Simulation summary

SnHfS3Se (Cm), sheet, 1L; GGA-PBE (remark: doubtful: it includes the strain energy of another functional's geometry); formation enthalpy -0.87 eV/atom
Si5GeN8 (Pm); r²SCAN (remark: doubtful: it includes the strain energy of another functional's geometry); formation enthalpy -1.12 eV/atom